Computed values

TiAuAg2 [I4/mmm], on the lattice of ScAuAg2 by PBEsol -> DOS near E_F (about ±0.2 eV) 0.918 states/eV per atom, mean carrier speed at the Fermi energy 2.460 10⁵ m/s, spin polarization near the Fermi level 28.99 %, maximum local spin moment 0.585 μB, ħω_p (directional average) 3.306 eV, basal-plane Drude plasma energy ħω_p 3.778 eV
FePb2 [P42/mnm] by PBEsol (remark: not the ground state) -> DOS near E_F (about ±0.2 eV) 0.996 states/eV per atom, spin polarization near the Fermi level -48.46 %, Hill shear modulus 34.48 GPa, Young's modulus (Voigt–Reuss–Hill average) 77.13 GPa, second-order elastic constant C11 67.76 GPa, second-order elastic constant C12 37.76 GPa
D019 WCo3 [P63/mmc], -2% uniaxial strain along [0001] by WC -> DOS near E_F (about ±0.2 eV) 0.738 states/eV per atom, spin polarization near the Fermi level -4.35 %, maximum local spin moment 0.326 μB
Ti6Zn2C [#123] by HISS -> DOS near E_F (about ±0.2 eV) 0.464 states/eV per atom
Pd2Si [P4/nmm] by HSE06 -> DOS near E_F (about ±0.2 eV) 0.106 states/eV per atom
Pd2AuZn3 [#123], +1.5% biaxial strain in the (001) plane by HSE06 -> DOS near E_F (about ±0.2 eV) 0.236 states/eV per atom, total energy per atom referenced to zero strain 2.169 meV atom⁻¹, average in-plane normal stress (+ tensile, − compressive) -0.024 GPa
Ta2MoCN2 [#6] by AM05 -> DOS near E_F (about ±0.2 eV) 0.186 states/eV per atom
TaRu2Pt [I-4m2] by PBEsol -> DOS near E_F (about ±0.2 eV) 0.657 states/eV per atom, mean carrier speed at the Fermi energy 3.964 10⁵ m/s, Hill shear modulus 172.5 GPa, Young's modulus (Voigt–Reuss–Hill average) 435.7 GPa, second-order elastic constant C11 450.8 GPa, second-order elastic constant C12 252.6 GPa
ZrWNb2N4 [#156] by PBEsol -> DOS near E_F (about ±0.2 eV) 0.402 states/eV per atom, Hill shear modulus 172.9 GPa, Young's modulus (Voigt–Reuss–Hill average) 441.1 GPa, second-order elastic constant C11 571.7 GPa, second-order elastic constant C12 223.1 GPa, second-order elastic constant C13 200.0 GPa
PbHg2SeTe2 [P3m1] by optB86b-vdW -> DOS near E_F (about ±0.2 eV) 0.334 states/eV per atom
Y3Au2Zn [P4/mmm] by rev-vdW-DF2 -> DOS near E_F (about ±0.2 eV) 0.685 states/eV per atom
Ni2Cu2Al [I4/mmm] by LDA -> DOS near E_F (about ±0.2 eV) 0.424 states/eV per atom
Pd3In [Pm-3m] by LDA+SOC -> DOS near E_F (about ±0.2 eV) 0.828 states/eV per atom
ZrMoN [#31], on the lattice of TiMoN by HISS -> DOS near E_F (about ±0.2 eV) 0.369 states/eV per atom
TaWInC [P-6m2] by PBEsol -> DOS near E_F (about ±0.2 eV) 0.447 states/eV per atom, Hill shear modulus 96.85 GPa, Young's modulus (Voigt–Reuss–Hill average) 249.0 GPa, second-order elastic constant C11 309.4 GPa, second-order elastic constant C12 97.84 GPa, second-order elastic constant C13 156.9 GPa
Si4GeSn3 [#35], +3% biaxial strain in the (001) plane by TPSS -> DOS near E_F (about ±0.2 eV) 0.031 states/eV per atom
Ca2HgPb [#225], on the lattice of Ca2HgGe by r2SCAN -> DOS near E_F (about ±0.2 eV) 0.188 states/eV per atom, mean carrier speed at the Fermi energy 5.073 10⁵ m/s
Si2Ge3C [#44], at 10 GPa by LDA -> DOS near E_F (about ±0.2 eV) 0.049 states/eV per atom
V3Cr [#71] by HISS (remark: doubtful: it relaxed to a cell whose proportions differ from the given one's by over 8%) -> DOS near E_F (about ±0.2 eV) 0.620 states/eV per atom, mean carrier speed at the Fermi energy 4.334 10⁵ m/s
CaSc2Ir3 [#123] by vdW-DF -> DOS near E_F (about ±0.2 eV) 0.436 states/eV per atom
Ag2ThAu2Se4 [#12] by MGGAC -> DOS near E_F (about ±0.2 eV) 0.046 states/eV per atom
TaIrPtNi [I-4m2] by PBEsol+SOC -> DOS near E_F (about ±0.2 eV) 0.766 states/eV per atom
Sc2TeSe [P-6m2] by WC -> DOS near E_F (about ±0.2 eV) 0.725 states/eV per atom, mean carrier speed at the Fermi energy 2.847 10⁵ m/s
Ag2Pd2SnSb [#99] by r2SCAN+rVV10 -> DOS near E_F (about ±0.2 eV) 0.336 states/eV per atom
MgVPb [P4/nmm], at 4 GPa by HSE06 -> DOS near E_F (about ±0.2 eV) 0.460 states/eV per atom
SrLuZn2Si2 [#164], on the lattice of SrLaZn2Si2 by MS0 -> DOS near E_F (about ±0.2 eV) 0.421 states/eV per atom
GeIn2Te4 [#166] by r2SCAN+SOC -> DOS near E_F (about ±0.2 eV) 0.194 states/eV per atom
Sc2RuAgC [#123] by r2SCAN -> DOS near E_F (about ±0.2 eV) 0.582 states/eV per atom, ħω_p (directional average) 3.816 eV, basal-plane Drude plasma energy ħω_p 3.342 eV, c-axis Drude plasma frequency 4.621 eV, (ρλ)_avg over directions 14.58 10⁻¹⁶ Ω m², product of resistivity and electron mean free path in the ab plane 19.02 10⁻¹⁶ Ω m²
Ag2CuIn [#139] by PBEsol -> DOS near E_F (about ±0.2 eV) 0.299 states/eV per atom, second-order elastic constant C11 119.1 GPa, second-order elastic constant C12 120.4 GPa, second-order elastic constant C13 101.7 GPa, second-order elastic constant C33 130.7 GPa, second-order elastic constant C44 45.38 GPa
AuSn2 [#58] by WC -> DOS near E_F (about ±0.2 eV) 0.378 states/eV per atom
ZrWTi2Si4 [Pm] by HISS -> DOS near E_F (about ±0.2 eV) 0.354 states/eV per atom
L12 TaRh3, -1.2% uniaxial strain along [110] by r2SCAN -> DOS near E_F (about ±0.2 eV) 0.483 states/eV per atom, mean carrier speed at the Fermi energy 5.641 10⁵ m/s, total energy per atom referenced to zero strain 2.976 meV atom⁻¹, applied uniaxial stress (σ > 0 for tension) -5.620 GPa